| Formula | Symmetry | Case | Method | Remark | Ionization energy [eV] |
|---|---|---|---|---|---|
| Ca$_3$TbAlTi$_3$O$_{12}$ | Pc, No. 7 | (010) surface plane | r2SCAN meta-GGA | 4f levels left out | 6.57 |